{"compound": "Ti₃Si", "space_group": "I4/mmm, #139", "system": "on the lattice of Ti3Ge", "method": "BEEF-vdW", "lowest optical phonon at the zone centre (negative if imaginary) [cm⁻¹]": 171.1}
{"compound": "Au₈Al", "space_group": "I4/mmm, #139", "method": "EAM (force field)", "lowest optical phonon at the zone centre (negative if imaginary) [cm⁻¹]": 62.90}
{"compound": "hexagonal-diamond Ge", "space_group": "P6₃/mmc, #194", "system": "+3% shear strain between [0001] and [11-20]", "method": "DFT (r2SCAN)", "lowest optical phonon at the zone centre (negative if imaginary) [cm⁻¹]": 58.34}
{"compound": "Cd₃Ga₂", "space_group": "P-3m1, #164", "system": "on the lattice of Ag3Ga2", "method": "PET-OMat-S (machine-learned potential)", "lowest optical phonon at the zone centre (negative if imaginary) [cm⁻¹]": 70.82}